Simulation summary

AlNbV in Imma
functional: LDA (VWN)
average DOS within approximately ±0.2 eV of the Fermi level: 0.944 states/eV per atom

AuSb in P63/mmc
functional: LAK
average DOS within approximately ±0.2 eV of the Fermi level: 0.418 states/eV per atom
mean Fermi speed: 8.501 10⁵ m/s

Au2Ta in P6/mmm
functional: WC
average DOS within approximately ±0.2 eV of the Fermi level: 0.324 states/eV per atom
mean Fermi speed: 6.291 10⁵ m/s

Sr2CdAu in Amm2
functional: r2SCAN meta-GGA
average DOS within approximately ±0.2 eV of the Fermi level: 0.683 states/eV per atom
mean Fermi speed: 4.329 10⁵ m/s
polarization-averaged intraband plasma energy: 3.766 eV
direction-averaged ρλ: 20.11 10⁻¹⁶ Ω m²